DFT results

r2SCAN predicts that KBa<sub>2</sub>GdO<sub>4</sub> [I-42m] has a V/N of 19 Å3/atom.